Computed values

orthorhombic EuIrGe [Pnma] by DFT-PBE → formation energy per atom -0.67 eV/atom